{"compound": "monoclinic AlGa₂Te₃", "space_group": "C2/m", "method": "DD-r2SCANH with spin-orbit coupling", "theoretical VBM–CBM gap [eV]": 2.1}
{"compound": "tetragonal Ag₂CdSe₄Si", "space_group": "I4̄", "method": "r2SCAN+rVV10", "theoretical VBM–CBM gap [eV]": 1.1}
{"compound": "AgMgGaTe3", "space_group": "I-42d", "method": "at 0 K, r2SCAN", "largest component of the clamped Pockels tensor [pm/V]": 5.69, "clamped (n³r)_max [pm/V]": 120.72, "maximum clamped n³r/ε (ε along the applied field) [pm/V]": 12.15}
{"compound": "rhombohedral Bi₂CuFeO₆", "space_group": "R3", "method": "r2SCAN+U", "MFP above which phonons contribute half of κL at room temperature from the Boltzmann transport equation with r²SCAN+U [nm]": 45.6, "four-phonon scattering fraction for heat-carrying modes at room temperature from the Boltzmann transport equation with r2SCAN+U [%]": 9.3}
{"compound": "tetragonal Ag₂Au₄Ba", "space_group": "I4/mmm", "method": "r2SCAN", "total magnetic moment per atom [μ_B/atom]": 0.0}
{"compound": "hexagonal Hg₃In₂Mg", "space_group": "P6̄m2", "method": "r2SCAN", "volume per atom [Å^3/atom]": 24}
{"compound": "monoclinic BiP₂Se₆Tl", "space_group": "P2₁/c", "method": "r2SCAN+rVV10", "enthalpy of formation [eV per atom]": -0.3}
{"compound": "cubic Cd₄OSe₃", "space_group": "P4̄3m", "method": "HSE06", "theoretical VBM–CBM gap [eV]": 0.8}